DFT results

compound & symmetry & system & theory & result \\
\hline
Li6Mg3CrSi2O12 & P1 & - & r2SCAN+U, with HSE06's ε∞ & largest longitudinal piezoelectric voltage coefficient 171.4 mV m/N; largest coupling of a longitudinal thickness vibration 14.1 %; largest coupling of a shear thickness vibration 17.2 %; largest harvesting figure e31,f²/ε 13.2 GPa \\
Zn2AlO2N & Cmc21 & - & DFT (r2SCAN) & formation energy -1.7 eV per atom \\
NaLa2FeO6 & P21/c & - & r2SCAN+U & magnetic moment 0.0 μB per atom \\
Ba3Cu2O5 & Immm & - & r2SCAN+U & bulk modulus 97 GPa \\
CsSb2I7 & Fmm2 & - & hybrid DFT (HSE06) & calculated band gap 1.2 eV \\
calcium hydroxide bromide (Ca(OH)Br) & P63mc & - & r2SCAN+rVV10 & volume 17 Å³ per atom \\
PbSnGeSe3 & P3m1 & - & hybrid DFT (HSE06) & calculated band gap 0.4 eV \\
PbCuScSe3 & Pnma & temperature: 300 & Boltzmann equation in PET-MAD, on a structure that the potential relaxed and DFT didn't & mean width of the phonons, as a share of their frequency, at 300 K by the Boltzmann equation in a learned potential 8.96 % \\
Cd4TeSe3 & P-43m & - & r2SCAN+rVV10 & volume 30 Å³ per atom \\
HgAsP & P41212 & temperature: 600, bands: hse06, carriers: electrons, doping: 19 & AMSET without the carriers' screening of phonons (r2SCAN's bands fitted to HSE06's, with spin-orbit coupling) & mobility of electrons at 600 K by AMSET 204 cm²/(V s); mobility of electrons at 600 K by AMSET along the second-best axis 213 cm²/(V s); share of polar phonons in the pure crystal's scattering of electrons at 600 K 92 %; rate at which polar phonons scatter electrons in the pure crystal at 600 K 41.7 per ps; mobility with 10¹⁹ electrons per cm³ at 600 K by AMSET 164 cm²/(V s); conductivity with 10¹⁹ electrons per cm³ at 600 K by AMSET 263 S/cm \\
Tl4CdNb2O8 & C2/m & - & r2SCAN with independent particles and HSE06's gap, at long wavelengths & long-wave birefringence by independent particles 0.023; long-wave refractive index by independent particles 2.09 \\
MgCrIrS4 & Imma & - & hybrid DFT (HSE06) & calculated least direct gap 2.17 eV; calculated band gap with spin-orbit coupling 1.93 eV \\